Simulation summary

## Co2 Nb2 Ti1 W1 (space group I4mm)
WC results
calculated band gap Eg: 0.00 eV

## Ba2UCdO6 (space group Fm-3m)
DFT (PBEsol) results
volume per atom: 15.9 Å³/atom